We ran DFT (LDA) on Li6P2Te7Se (Pm, no. 6) (remark: doubtful: it includes the strain energy of another functional's geometry) and found that its energy of mixing from Li3PSe4 and Li3PTe4 in the Pmn21 structure is 5.027 meV/atom. When Li6P2Te3Se5 (P1, no. 1) is calculated with hybrid DFT (HSE06) (remark: doubtful: it includes the strain energy of another functional's geometry), the energy of mixing from Li3PSe4 and Li3PTe4 in the Pmn21 structure is 5.839 meV/atom.